When an Al-on-Si substitution (site 3 of 3) in tetragonal Co₂Ni₃Si₁₀ (I4/mmm, no. 139) (10% Al-doped) is calculated with HSE, the density of states within about 0.4 eV of the Fermi level is 0.157 states/eV per atom.
We ran r2SCAN+rVV10 on the (1 0 0) surface plane of tetragonal ScNiAlN (P4/nmm, no. 129) (6.6-Å-thick slab) and found that its density of states within about 0.2 eV of the Fermi level is 0.473 states/eV per atom.